DFT results

compound  space group  functional  n(Sc 3d) per atom summed over filled states  occupied Sc 3d band center relative to the Fermi level [eV]  n(Hf 5d) per atom summed over filled states  occupied Hf 5d band center relative to the Fermi level [eV]  n(Fe 3d) per atom summed over filled states  occupied Fe 3d band center relative to the Fermi level [eV]
Sc3Hf3FeBi2  P-62m  r2SCAN meta-GGA  1.8  -1.54  3.1  -1.74  6.7  -2.54